First-principles data

crystal; space group; system; theory; static relative permittivity
ScBN₂; R3m; lattice fixed to that of AlBN₂; PBE; 16.5